DFT results

With rev-vdW-DF2, we obtain for Ni(acac) adsorbed on Al-terminated Ni2Al3(10-11) (acac: acetylacetonate) a minimum adsorbate–surface Ni–Al distance of 2.31 Å, a minimum adsorbate–surface C–Al distance of 2.51 Å, a minimum adsorbate–surface O–Al distance of 1.81 Å, a longest Ni-C bond length in the adsorbate of 2.12 Å, a max. C-C bond length (adsorbate) of 1.50 Å and a longest C-O bond length in the adsorbate of 1.43 Å.